DFT results

## Fe$_{6}$CoPt$_{2}$Ni [P4mm]
DFT (LDA) results
calculated VBM–CBM gap: 0.00 eV